trigonal Ca3 Ga3 Nb1 O14 Si2 in P321 by DFT (r2SCAN) => phonon cut-off frequency ν<sub>max</sub> 1040 1/cm, highest long-wavelength LO phonon frequency ω<sub>LO</sub> 1037 1/cm, phonon band centre 407 1/cm, Θ<sub>D</sub> from the first moment of the phonon DOS 781 K, maximum phonon gap width Δω<sub>max</sub> 69 1/cm, E<sub>ZPE</sub> 75.7 meV/atom
BiSb3S6 in P21/m, electrons by r2SCAN with spin–orbit coupling (remark: The undoped crystal's own electrons and holes change the coefficient by 10 μV/K or more up to 10¹⁸ per cm³ at 900 K, and the second set's often at heavier doping and lower temperature too. Those values hang on the gap, and on giving electrons and holes the same relaxation time. r2SCAN usually makes a gap too narrow. HSE06 gives these bands a gap of 1.24 eV) => Seebeck coefficient S at T = 900 K and doping concentration 1e+18 cm⁻³ -461 μV/K, Seebeck coefficient S at T = 900 K and doping concentration 1e+19 cm⁻³ -371 μV/K, Seebeck coefficient S at T = 900 K and doping concentration 1e+20 cm⁻³ -186 μV/K, Seebeck coefficient S at T = 900 K and doping concentration 1e+21 cm⁻³ -54 μV/K